{"formula": "Al7Sb2Te8", "sg": "P1, No. 1", "xc": "r2SCAN+rVV10", "calculated density [g/cc]": 4.50, "decomposition energy (negative if stable) [meV/atom]": 22, "cohesive energy (E_coh) [eV atom⁻¹]": 3.47}
{"formula": "O3TeTh2", "sg": "P4/nmm, No. 129", "xc": "r2SCAN+rVV10", "calculated density [g/cc]": 9.36, "cohesive energy (E_coh) [eV atom⁻¹]": 7.54}
{"formula": "BiIn2O3ClF2", "sg": "Pbcm", "xc": "r2SCAN+rVV10", "ΔE_f [eV atom⁻¹]": -2.0}
{"formula": "UBC (uranium borocarbide)", "sg": "Cmcm, No. 63", "xc": "PBEsol", "shear modulus [GPa]": 159, "elastic modulus [GPa]": 386}
{"formula": "AlCo4Mn3(112) slab", "sg": "I4/mmm, No. 139", "xc": "r²SCAN", "surface energy σ [J m-2]": 2.3}
{"formula": "Cd2GeN4Sn(112) slab", "sg": "I-4, No. 82", "xc": "r²SCAN", "remark": "may be polar", "surface energy σ [J m-2]": 2.0}
{"formula": "BiCs3S4", "sg": "Pnma, No. 62", "xc": "PBEsol", "net magnetic moment μ [Bohr magnetons per atom]": 0.0}
{"formula": "Cs2CuSe4Ta", "sg": "P2/c, No. 13", "xc": "r2SCAN+rVV10", "ΔE_f [eV atom⁻¹]": -1.2}
{"formula": "COSc2", "sg": "R-3m, No. 166", "xc": "HSE06", "computed energy gap [eV]": 0.4}
{"formula": "Fe2LiPd2", "sg": "I4/mmm, No. 139", "xc": "r²SCAN", "volume [Å³/atom]": 13}
{"formula": "Ge2S3", "sg": "P-31m, No. 162", "xc": "HSE06", "volume [Å³/atom]": 29}
{"formula": "Li5TaO5", "sg": "C2/m", "case": "neutral O vacancy, O-rich", "xc": "r²SCAN", "E_f [eV]": 6.6}